DFT results

| Compound | Space group | Case | Functional | Remark | Effective mass of electrons [m_0] |
|---|---|---|---|---|---|
| TaVSe5 | Pm, no. 6 | +1% isotropic strain within the (001) plane | LDA | doubtful: the gap is so narrow that the bands may be inverted | 1.51 |
| Ba3AsPO8 | R3m, no. 160 | +4.5% [0001] uniaxial strain | r²SCAN | - | 0.51 |
| Ba3HfSn2O9 | P4/mmm, no. 123 | - | r²SCAN | - | 0.28 |
| GeSiO2S2 | C2 | +2.25% shear strain between [010] and [100] | PBEsol | doubtful | 0.72 |
| WMoO4 | P-6m2 | -2% biaxial strain in the (0001) plane | optB88-vdW | - | 0.68 |
| SbTiNbO6 | P-1 | +1% biaxial strain in the (001) plane, other dimensions held | r²SCAN | doubtful | 1.92 |
| CuTe2I | P21/c, no. 14 | - | PBE+D3(BJ) | - | 0.50 |
| Ca6BiSbN2 | Fm-3m, no. 225 | - | PBEsol | - | 0.13 |